Computed values

Task: estimate the r2SCAN+rVV10//rev-vdW-DF2 result for NH2 on CoSi(100) with mixed Co/Si termination (1.17 nm² cell) (remark: not checked against measurements; the surface itself rearranges; at best metastable in rev-vdW-DF2; a forced packing, past saturation; the slab's lower magnetic state isn't used).
Answer: mean formation energy per adsorbate (16.2 per nm², against NH3(g) and H2(g)) 0.34 eV